Computed values

Within RPA@r²SCAN, LiBaSrCuO4 in Pmmm is found to have an energy of mixing from LiSr2CuO4 and LiBa2CuO4 in the P4/mmm structure of 14.76 meV/atom.